formula & space group & system & method & remark & result \\
\hline
freestanding HfO2 membrane with (-111) faces and 5 cation layers, derived from the monoclinic P21/c polymorph & - & O-to-N exchange at 3:2, 1× per face per 44 Å² cell & one-shot HSE06 on r2SCAN+rVV10 orbitals and geometries & this method missed its lab check; the k-mesh can miss a band edge & ionisation energy (from the bulk band edge, mean of both faces) 7.66 eV \\
CoSi2 & Fm-3m & fluorite-type structure, in shear on (001) along [110], other stresses relaxed & DFT (r2SCAN) & - & true shear stress (at 1.4% shear strain) 1.42 GPa; true shear stress (at 3.5% shear strain) 3.57 GPa; true shear stress (at 7% shear strain) 6.90 GPa; true shear stress (at 10.5% shear strain) 9.50 GPa \\
reaction cyclo[C(CHC)CHCHCHCH]* → CHCHCHC(CH)CHC* on Rh(111) precovered with 3.0 I per nm² & - & slab cell with a surface area of 1.01 nm² & harmonic transition-state theory on rev-vdW-DF2 & this method missed its lab check on clean surfaces' barriers & log10 of the forward rate constant in s⁻¹ (200 °C) -0.4; log10 of the forward rate constant in s⁻¹ (300 °C) 2.0; log10 of the forward rate constant in s⁻¹ (400 °C) 3.6; log10 of the backward rate constant in s⁻¹ (300 °C) 9.5 \\
gas-phase dissociative electron attachment e⁻ + Al(vinyl)2 → Al(vinyl) + C2H3⁻ & - & - & B2GP-PLYP-D3(BJ)//ωB97X-D3(BJ) & not checked against measurements & thermochemical threshold energy at 0 K 1.69 eV \\
hydroxylated monoclinic ZrO2(-111), with 4.5 bridging OH per nm² & - & reaction O-H* + Ru(tmm)(CO)3 → O-Ru(CO)3(tmm·H)* (Ru(tmm)(CO)3 = tricarbonyl(trimethylenemethane)ruthenium) at a full inhibitor layer of acetic acid (bound by AcOH + OH* → C2H3O2* + H2O; 4.5 per nm²), less one molecule per cell,, 1.33 nm² cell & rev-vdW-DF2//r2SCAN+rVV10 & not checked against measurements & transition-state energy (relative to the separated reactants) 1.23 eV; activation barrier (from the adsorbed state) 1.97 eV; shift of the transition-state energy by the inhibitor (inhibited less uninhibited surface, each at its best site) 0.85 eV; reaction energy (from the separated reactants to the adsorbed products) 0.45 eV \\
otherwise H-terminated Si(001)-2×1 & - & band of the rock of BH2 bonded to two Si (mixed with the twist of BH2 bonded to two Si; one mode per cell) at the reacting site after the step B2H6(g) → BH3* + BH3(g) (at the two atoms of one dimer (bare Si and bare Si)), 2.4 nm² per periodic cell & r2SCAN+rVV10 & not checked against measurements; this method's intensities are noisy on Si and Ge, and weak ones by twofold or more; the product may have lower forms & infrared intensity (per cell, field normal to the surface) 0.1 km/mol \\
iron–cesium neutral-atom pair in isolation & - & lowest-energy state found, with respect to the isolated atoms & scalar-relativistic ωB97M-V & not checked against measurements & interaction energy (1.3 Å apart) 42.48 eV; interaction energy (1.4 Å apart) 27.72 eV; interaction energy (1.5 Å apart) 18.18 eV; interaction energy (1.6 Å apart) 12.00 eV; interaction energy (1.8 Å apart) 5.539 eV; interaction energy (2 Å apart) 2.472 eV \\
zinc-blende gallium arsenide & - & defect pair of N substituting for As and a vacancy on the As sublattice, most stable configuration of each charge state & hybrid DFT (HSE06) & - & transition level above the valence band top at a hydrostatic volume change of -1.5% (+1/-1) 0.718 eV; transition level above the valence band top at a hydrostatic volume change of +1.5% (+1/-1) 0.834 eV; transition level above the valence band top at -2% biaxial strain in the (001) plane in the most favourable orientation (+1/-1) 0.494 eV; transition level above the valence band top at +2% biaxial strain in the (001) plane in the most favourable orientation (+1/-1) 0.705 eV; transition level above the valence band top at -1% strain under uniaxial stress along [110] in the most favourable orientation (+1/-1) 0.700 eV; transition level above the valence band top at +1% strain under uniaxial stress along [110] in the most favourable orientation (+1/-1) 0.766 eV \\
O vacancy at the 180° domain boundary on the (100) plane in polar Pca2₁ Hf0.5Zr0.5O2 & - & with the tetragonal pattern reversed and the polar layers in register, cations ordered in planes that alternate along c, charge +2, defect at (0.25, 0.75, 0.25) of the non-polar parent's cell, 3-fold O site, one defect per 51 Å² of wall, wall moving with oxygen crossing the cation plane & HSE06 on r2SCAN+rVV10 geometries & not checked against measurements; the wall slides freely from some places; the top may be too high, as the path runs back on itself; a well on the path isn't counted; uncorrected for its images' field, which can attract the wall & highest overall climb for the wall to pass the defect (easier direction) 1.322 eV; highest overall climb for the wall to pass the defect (harder direction) 1.405 eV \\
sublimation Ga2(C2H4S2)2(Me)2(s) → Ga2(C2H4S2)2(Me)2(g) (C2H4S2 has SMILES [S-]CC[S-]) & - & crystal of discrete molecules packed in P-1, 1 f.u. in the primitive cell & PBE0-D4//rev-vdW-DF2 & the same calculation in rev-vdW-DF2 missed its lab check on differences between like compounds; a free molecule has an imaginary mode & static sublimation energy (no vibrations) 144.6 kJ/mol; sublimation enthalpy at 298 K 137.8 kJ/mol; D4 dispersion part of the static sublimation energy 135.9 kJ/mol \\
AlCl2 + O⁻ channel of DEA to gaseous AlOCl2 & - & - & CCSD(T)//ωB97X-D3(BJ) & not checked against measurements & thermochemical threshold energy at 0 K 3.16 eV \\
In2O3 (Ia-3) with Sn on 6.25% of the In sites (1.9×10²¹ cm⁻³) & - & periodic array of neutral dopants, site beside 6 O, at the undoped r2SCAN lattice, site symmetry -3, no spin-orbit coupling & LAK on r2SCAN geometries & the same calculation in HSE06 missed its lab check; another form is close in energy, and other methods may prefer it & Fermi level above the valence band edge 3.517 eV; rise of the absorption edge 1.628 eV; optical effective mass of the electrons 0.462 m_e; unscreened plasma energy 2.39 eV \\
the aqueous half-reaction [PtCl2(OH)2(H2O)2] + 2 H⁺ + 2 e⁻ ⇌ [PtCl2(H2O)2] + 2 H2O & - & - & PBE0-D3(BJ)/SMD//B3LYP-D4 with 12 explicit outer waters & the method's mean absolute error on like measurements is 0.19 V & standard reduction potential vs SHE 1.12 V \\
the intermediate in the aqueous cleavage of the Si-H bond of SiH(SiH3)2-H (a cluster model of silicon) by water (helped by F⁻) & - & 3 further explicit waters, etchant at 1 mol/L, associative path; at this point: adduct & B3LYP-D4/C-PCM & - & Si-H distance (bond to the leaving group) 1.595 Å; Si-O distance (new bond) 1.912 Å; angle between the new bond and the bond to the leaving group 178 degrees \\
bare Mo(110) vs. a-SiO2 (4.1 OH/nm²) & - & initial uptake of bis(tert-butylimido)bis(dimethylamido)molybdenum after the inhibitor acetic acid (100 Pa; a full layer wherever it stays), p_precursor = 10 Pa & transition-state theory on rev-vdW-DF2//r2SCAN+rVV10 (no better than guessing on published processes) & this method missed its lab check on sticking probabilities; first steps on ideal surfaces, not a film's selectivity; one patch of a glass that a learned potential made; the slab has a lower form; this approach missed its lab check on selectivity; uptake on SiO2 is rough & log10 of the uptake rate on Mo(110) over that on SiO2 (150 °C) -9.4 \\
gas-phase dissociation Ge(OH)(acac) → Ge(OH) + acac & - & acac: acetylacetonato & PBE0-D3(BJ)//ωB97X-D3(BJ) & not checked against measurements & bond dissociation energy at 0 K 4.00 eV \\